DFT (PBE) run on ordered Ta0.5Nb0.5Al3 [P4/mmm], Vac(Al)⁰ (next to 8 Al and 4 Ta), 32-atom supercell, elemental reference states finished: formation enthalpy = 2.08 eV